r²SCAN (our DFT code, four layers) gives oxygen on a monolayer of Al on Ag(111) a ΔE_ads(O, θ = 1/4 ML) of -4.58 eV, an E_ads(O) from 1/4 to 1/2 ML of -4.70 eV, a differential adsorption energy of oxygen on going from 1/2 to 1 monolayer of -5.68 eV and a work function change at 1/4 ML of -0.21 eV.
the mean of r²SCAN and BEEF-vdW predicts that chemisorbed oxygen on Ir/Ru(0001) capped with one monolayer of Ru (+4% strain) has a ΔE_ads(O, θ = 1/4 ML) of -3.02 eV, an E_ads(O) from 1/4 to 1/2 ML of -2.46 eV, a differential adsorption energy of oxygen on going from 1/2 to 1 monolayer of -1.99 eV, a work function change at 1/4 ML of 0.23 eV, a surface-normal vibrational wavenumber of O at 1/4 ML of 441 cm⁻¹ and an energy cost of switching the first and second atomic layers with O on the surface of 0.29 eV per atom.
kinetic Monte Carlo on r²SCAN (our DFT code) gives oxygen on a monolayer of Pt on Ru(0001), after 300 L of O2 at 600 K an oxygen coverage of 0.00 ML.
PET-MAD (a learned potential) gives a Σ3 (110) twist grain boundary in Mo with C at interstitial site 1 a ΔE_seg per defect of -0.599 eV and a volume expansion per unit boundary area of 0.217 Å.
a tunnelling model on HSE06 + spin-orbit coupling predicts that Sn in a void of the film (site 1, with 4 Ti and 5 Si as neighbours) at a contact of amorphous Ti0.50Si0.50 on Si, sample 23 has a log₁₀[ρc/(Ω cm²)] of -9.23.
a tunnelling model on r²SCAN (VASP, relaxed, datasets: semicore) predicts that sample 3 of the a-Ti0.62(Si,Ge)0.38/Si0.5Ge0.5 junction with S-for-Ge substitution in the amorphous layer (site 8, coordination shell of 9 Ti) has a log₁₀[ρc/(Ω cm²)] of -9.01.
PET-MAD (a learned potential) gives an atom of barium moving along the Si(III)-O-Si(IV) bridge (no. 22, bridging angle 141°) at the model A interface of silicon (111) and SiO2 under an applied strain of -2.4% a formation energy with the atom's chemical potential taken in crystalline Si of -6.26 eV and a hop reaction energy (EFS − EIS) of 2.21 eV.
PET-MAD (a learned potential) predicts that the As jump along Si(0)-Si(+1)-O (entry 36, Si-Si distance 2.37 Å, Si-O-Si angle 139°) in model A of the Si(111)-SiO2 interface strained by +0.4% has a formation energy with the atom's chemical potential taken in crystalline Si of 2.01 eV and a hop reaction energy (EFS − EIS) of 2.49 eV.
r²SCAN (VASP, four layers) gives O* on Rh_ML/Ir/Rh(111) a ΔE_ads(O, θ = 1/4 ML) of -2.11 eV, an E_ads(O) from 1/4 to 1/2 ML of -1.68 eV and a differential adsorption energy of oxygen on going from 1/2 to 1 monolayer of -0.713 eV.
the mean of r²SCAN and BEEF-vdW predicts that an O adlayer on a monolayer Mo film atop Ag on the Au(111) substrate has a ΔE_ads(O, θ = 1/4 ML) of -4.82 eV, a work function change at 1/4 ML of -0.59 eV and an energy cost of switching the first and second atomic layers with O on the surface of 1.3 eV per atom.
a tunnelling model on r²SCAN (VASP, relaxed, force limit: 0.01, spin orbit: False) predicts that the In-on-Si defect in atomic layer 4 (site 1, next to 4 Si atoms) of the Si/amorphous Ti0.33Si0.67 junction, sample 2 has a log₁₀[ρc/(Ω cm²)] of -9.34.
PET-MAD (a learned potential, unrelaxed) predicts that Se_Si on the film side of the a-Ti0.50(Si,Ge)0.50/Si0.5Ge0.5 contact (wide sample 1, site 4, neighbors: 4 Ti + 1 Ge + 1 Si) has a segregation energy with respect to a bulk site of -2.16 eV.